Calculated properties

* gaseous InMe2(PMe3), name: dimethyl(trimethylphosphine)indium: ωB97M-V//ωB97X-D3(BJ) (remark: not checked against measurements) AEA 0.82 eV
* gaseous GaCl(NMe2)2, name: chlorobis(dimethylamido)gallium: ωB97X-D3(BJ) Ga–Cl interatomic distance 2.150 Å, Ga(center)–N(ligand) distance 1.808 Å, Cl-Ga-N bond angle 116 degrees, angle N-Ga-N 128 degrees
* bare Mo(110) slab, reaction MoO2Cl2 → MoO2Cl2* (between the inhibitors) at a full inhibitor layer of ethanethiol (bound by EtSH → C2H5S* + ½ H2; 5.9 per nm²), 1.54 nm² cell: optB88-vdW//r²SCAN+rVV10 (remark: not checked against measurements; the inhibitors move aside, over an unknown barrier; the top may be a constrained point on the way into the layer) transition-state energy relative to the separated reactants -0.24 eV
* titanium nitride, Au_Ti: r2SCAN (remark: not checked against measurements) lowest eigenvalue of the elastic dipole tensor (positive for lattice expansion) 14.3 eV, intermediate principal elastic dipole component (sign convention: positive = expansive) 14.3 eV, largest eigenvalue of the defect force-dipole tensor (positive when the defect expands the lattice) 14.7 eV
* the reaction IrCl2* + H* → IrCl* + HCl* on Ir(111): harmonic transition-state theory on RPBE//rev-vdW-DF2 (remark: a bond is so stretched that an adsorbate may be little more than its pieces) log10(kf/s⁻¹) at 200 °C, per site at unit coverages 5.1, log10(kf/s⁻¹) at 300 °C, per site at unit coverages 6.5, log10(kf/s⁻¹) at 400 °C, per site at unit coverages 7.6
* amorphous mixed oxide of indium, gallium and zinc in the atomic proportions 1:2:1, In atom (neighbours O at 2.10, 2.10, 2.15, 2.29 and 2.52 Å; nearest metal Ga at 2.90 Å; 4.45 Å from the defect) at an O vacancy holding one H (charge 0; as H on metal; the missing O was bonded to 1 In, 1 Ga and 1 Zn; nearest metals In at 2.0 Å, Zn at 2.1 Å, Ga at 2.5 Å, Ga at 3.2 Å and Zn at 3.5 Å): r2SCAN (remark: a learned potential made the glass; this form is never the stable one in HSE06) s-projected atomic spin population (PAW sphere) 0.042 electrons, spin-up minus spin-down p occupancy of the atom's PAW sphere 0.045 electrons, local d spin magnetization in the PAW sphere 0.013 electrons
* polar orthorhombic (Pca21) HfO2 with Zr on 25% of the cation sites, stress-free, one quasi-random Hf24Zr8O64 cell, uniform polarization reversal with oxygen crossing the cation planes, through Pbcm: LDA (remark: the same calculation in r2SCAN+rVV10 missed its lab check; real films switch at far lower fields) intrinsic coercive field from max. dE/dP along the path, forward switching 17.2 MV/cm, backward intrinsic coercive field (maximum-slope estimate from the switching path) 17.3 MV/cm
* amorphous SiO2 with 4.1 OH/nm², bis(tert-butylimido)bis(dimethylamido)molybdenum adsorbed on a full inhibitor layer of bis(dimethylamino)dimethylsilane (bound by SiMe2(NMe2)2 + H* → SiC4H12N* + C2H7N; 2.1 per nm²), 1.45 nm² cell: transition-state theory on ωB97M-V//r²SCAN+rVV10 (remark: not checked against measurements; one patch of a glass that a learned potential made; the slab has a lower form; with estimated vibrations) log10[k_des,mol (s⁻¹)] at 150 °C 10.4, log10[k_des,mol (s⁻¹)] at 250 °C 12.2
* 5-layer stack of WSe2 in AbA CaC BcB CbC BaB stacking, sites lettered from the bottom, anions in capitals: r²SCAN+rVV10 separation of the closest atomic planes of layers 1 and 2 (numbered bottom to top) 3.278 Å, separation of the closest atomic planes of layers 2 and 3 (numbered bottom to top) 3.271 Å, separation of the closest atomic planes of layers 3 and 4 (numbered bottom to top) 3.259 Å, separation of the closest atomic planes of layers 4 and 5 (numbered bottom to top) 3.279 Å
* gaseous GeCl(PH3), name: chloro(phosphine)germanium: ωB97M-V//ωB97X-D3(BJ) (remark: not checked against measurements) adiabatic ionization energy (AIE) 6.55 eV
* scandium-doped Hf0.5Zr0.5O2 in the polar Pca2_1 phase, Sc on 6.25% of cation sites with compensating V_O on 1.56% of O sites, (111) film at -1% biaxial strain, one quasi-random Hf15Zr15Sc2O63 cell, uniform polarization reversal with the polar and spacer layers swapping roles: PBEsol (remark: the same calculation in r2SCAN+rVV10 missed its lab check; real films switch at far lower fields) intrinsic coercive field from max. dE/dP along the path, forward switching 11.3 MV/cm, backward intrinsic coercive field (maximum-slope estimate from the switching path) 10.1 MV/cm
* amorphous mixed oxide of indium, gallium and zinc in the atomic proportions 1:4:1, O atom (bonded to 1 In, 1 Ga and 1 Zn; 2.76 Å from the defect) at an O vacancy holding one H (charge +1; as H on metal; the missing O was bonded to 3 Ga; nearest metals Ga at 1.8 Å, Ga at 2.0 Å, Ga at 2.1 Å, Ga at 2.8 Å and Ga at 3.4 Å): HSE06 on r²SCAN geometries (remark: such values missed their lab check; a learned potential made the glass) oxygen-17 quadrupolar coupling C_Q 3.81 MHz
* hydroxylated m-HfO2(-111) surface (OH coverage: 2.3 nm⁻² terminal, 2.3 nm⁻² bridging), band of the O-H stretch of hydrogen-bonded OH bonded to two Hf and Mo (one mode per cell) at the reacting site after the step Mo(CO)6 → Mo(CO)5* + CO, 1.3 nm² cell: r²SCAN+rVV10 (remark: the product may have lower forms) average interatomic distance in the bonds that stretch 1.021 Å, k∥ (Cartesian, interatomic, along the bond) 26.2 eV/Å², H···O H-bond distance 1.59 Å
* epitaxial Re strained to the in-plane lattice of Mg(0001), 1 monolayer: r²SCAN+rVV10 electron work function 4.68 eV, shortest bond from the contact layer to a substrate Mg atom 2.76 Å, magnitude of the Hirshfeld spin moment per top-layer atom 1.95 μ_B, d-band center (εd) of the topmost layer relative to EF -0.28 eV
* bare CoSi2(111), ending in a Si-Co-Si trilayer, O atom (bonded to N, and to Si of the surface) of intact adsorbed N2O, coverage 0.91 per nm²: PBEsol ΔSCF on r²SCAN+rVV10 geometries (remark: its lab check passed, but had no case like this; at best metastable, as a reacted form is lower) binding energy Eb of the oxygen 1s level with respect to the Fermi energy after calibration to one experimental line 531.54 eV
* Si dangling bond (backed by two Si and one O) with P in place of the Si near the interface of La-doped HfO2/SiO2 on Si(001), 0.4 Å into the Si from interface 4, the lower (001) face of Si against SiO2: HISS (remark: one site in one model; shallow levels aren't counted) stable charge q for EV ≤ EF ≤ EC of Si 0.00 e